Simulation summary

* BiSI (P2_1/m, monoclinic): r2SCAN+rVV10 electron mass parallel to the b-axis 0.21 m_e, effective electron mass at 13° to the a direction 0.28 m_e, electron effective mass along a direction 13° from the reciprocal axis c* 1.4 m_e
* MnF3 (P4_2/mnm, tetragonal): r2SCAN+U in-plane electron effective mass m*_ab 4.9 m_e
* Cs3Cu2Br5 (Pnma): r2SCAN+rVV10 electron mass parallel to the b-axis 0.33 m_e, electron effective mass along the c axis 0.37 m_e, electron mass parallel to the a-axis 0.40 m_e
* SrTeO4 (P2/c, monoclinic): DFT-r2SCAN electron mass 6° off the c-axis 0.51 m_e, electron mass parallel to the b-axis 0.59 m_e, m_e* at 6° from the (100) plane normal 0.65 m_e
* AgCuSbO4 (Imma, orthorhombic): DFT-r2SCAN electron mass parallel to the b-axis 0.25 m_e, electron mass parallel to the a-axis 0.33 m_e, electron effective mass along the c axis 0.34 m_e
* Na2Mn3I2Cl6 (R-3m, rhombohedral): r2SCAN+U+rVV10 in-plane electron effective mass m*_ab 1.5 m_e
* low-temperature NaTiSi2O6 pyroxene: r2SCAN+U electron mass parallel to the b-axis 6.6 m_e
* BaCoCm2O5 (Immm, orthorhombic): r2SCAN+U electron effective mass along the c axis 0.69 m_e, electron mass parallel to the b-axis 1.1 m_e, electron mass parallel to the a-axis 1.2 m_e
* CsCaVS4 (P2_1/m, monoclinic): r2SCAN+rVV10 electron mass parallel to the b-axis 1.0 m_e, electron mass parallel to the a-axis 2.4 m_e, electron effective mass perpendicular to the ab plane 11 m_e
* KAuP2 (C2/c, monoclinic): DFT-r2SCAN m_e* at 19° from the (100) plane normal 0.21 m_e, electron mass parallel to the b-axis 0.37 m_e, electron mass 19° off the c-axis 0.39 m_e
* WTeSe (P-3m1, trigonal): r2SCAN+rVV10 in-plane electron effective mass m*_ab 0.31 m_e
* NaBC4O8 (Cmcm, orthorhombic): DFT-r2SCAN electron mass parallel to the a-axis 4.4 m_e, electron mass parallel to the b-axis 4.9 m_e, electron effective mass along the c axis 7.5 m_e
* CaAgCrF6 (P-31c, trigonal): r2SCAN+U in-plane electron effective mass m*_ab 3.8 m_e, electron effective mass along the c axis 2.4 m_e
* Fr2ZnS2 (Ibam, orthorhombic): r2SCAN+rVV10 electron effective mass along the c axis 0.24 m_e, electron mass parallel to the a-axis 0.24 m_e, electron mass parallel to the b-axis 0.25 m_e
* Cs2Sn2Se3 (P-1, triclinic): r2SCAN+rVV10 electron effective mass along a direction 19° from the reciprocal axis c* 0.38 m_e, effective mass of electrons at an angle of 21° to the crystallographic b axis 0.85 m_e, m_e* at 14° from the (100) plane normal 1.3 m_e
* IrF4 (P2_12_12_1, orthorhombic): DFT-r2SCAN electron effective mass along the c axis 4.5 m_e, electron mass parallel to the a-axis 9.6 m_e, electron mass parallel to the b-axis 11 m_e